Calculated properties

GGA-PBEsol gives Be-doped monoclinic HfO2 (P21/c) with Be on 3.12% of cation sites and charge-compensating vacancies on 1.56% of O sites (epitaxially strained to the (001) plane of the polar phase at 0% biaxial strain, in its own lowest-energy orientation, single Hf31BeO63 SQS) (remark: not checked against measurements) a mean static relative permittivity at constant strain of 18.0, a static relative permittivity perpendicular to the film plane, strain held fixed, long axis along the normal and twofold axis lying in the plane of 15.1, a tr(ε∞)/3 of 4.89, a minimum principal static dielectric constant (clamped, constant strain) of 14.9, a second-largest principal static permittivity at constant strain of 19.5 and a maximum principal value of the clamped static dielectric tensor (constant strain) of 19.8.

DFT-LDA gives the tetragonal (P42/nmc) phase of ZrO2 doped with Zn on 6.25% of cation sites, with 3.12% of the O sites vacant for charge compensation (fully relaxed, single Zr30Zn2O62 SQS) (remark: the same calculation in r2SCAN+rVV10 missed its lab check) a mean static relative permittivity at constant strain of 37.9, a minimum principal static dielectric constant (clamped, constant strain) of 22.0, a second-largest principal static permittivity at constant strain of 43.4 and a maximum principal value of the clamped static dielectric tensor (constant strain) of 48.3.

r2SCAN+rVV10 with PBEsol's Born charges and ε∞ gives the anatase polymorph of TiO2 ((100) film at +0.5% biaxial strain, space group Imma, the ideal anatase cell's axes, single domain at 0 K and fixed strain) (remark: this method missed its lab check) a mean static dielectric constant ε0 of 48.9, an out-of-plane static κ of 55.1, an a-axis static dielectric constant of 55.1, a static κ along the b axis of 63.5 and a static dielectric constant along c of 28.1.

r2SCAN+rVV10 gives the polar Pca2₁ phase of ZrO2 with 3.12 cat.% Ge (fully relaxed, single Zr31GeO64 SQS) a mean static relative permittivity at constant strain of 25.4, a static relative permittivity εr along the long axis a at constant strain of 21.0, a static relative permittivity εr along the b axis at constant strain of 27.4 and an ε33^S (static, polar axis c) of 27.8.

HSE gives the polar Pca2₁ phase of ZrO2 with 3.12 cat.% Sn (fully relaxed, single Zr31SnO64 SQS) a mean static relative permittivity at constant strain of 24.8, a static relative permittivity εr along the long axis a at constant strain of 20.6, a static relative permittivity εr along the b axis at constant strain of 26.7 and an ε33^S (static, polar axis c) of 27.1.

DFT-LDA predicts that tetragonal (P42/nmc) Hf0.75Zr0.25O2 with Ba on 3.12% of the cation sites and compensating vacancies on 1.56% of the O sites (stress-free, one quasi-random Hf23Zr8BaO63 cell) (remark: the same calculation in r2SCAN+rVV10 missed its lab check; the tetragonal cell is distorted, and is tetragonal only on average) has a mean static relative permittivity at constant strain of 35.1, a minimum principal static dielectric constant (clamped, constant strain) of 29.4, a second-largest principal static permittivity at constant strain of 30.4 and a maximum principal value of the clamped static dielectric tensor (constant strain) of 45.5.

r²SCAN gives tetragonal (P42/nmc) Hf0.5Zr0.5O2 with Ga on 6.25% of the cation sites and compensating vacancies on 1.56% of the O sites (clamped to the polar phase's (001) plane at 0% biaxial strain, in its own lowest orientation, one quasi-random Hf15Zr15Ga2O63 cell) (remark: the same calculation in r2SCAN+rVV10 missed its lab check; the tetragonal cell is distorted, and is tetragonal only on average) a mean static relative permittivity at constant strain of 42.9, a static ε^S33 in the film frame, with the fourfold axis in the film plane of 60.9, a minimum principal static dielectric constant (clamped, constant strain) of 18.8, a second-largest principal static permittivity at constant strain of 47.9 and a maximum principal value of the clamped static dielectric tensor (constant strain) of 62.1.

r2SCAN+rVV10 gives the tetragonal (P42/nmc) phase of ZrO2 doped with Zn on 3.12% of cation sites, with 1.56% of the O sites vacant for charge compensation (epitaxially strained to the (111) plane of the polar phase at -2% biaxial strain, in its own lowest-energy orientation, single Zr31ZnO63 SQS) (remark: this method missed its lab check) a mean static relative permittivity at constant strain of 43.6, a static εzz at fixed strain, z along the film normal and the fourfold axis at about 55° to z of 57.5, a minimum principal static dielectric constant (clamped, constant strain) of 18.9, a second-largest principal static permittivity at constant strain of 39.0 and a maximum principal value of the clamped static dielectric tensor (constant strain) of 72.8.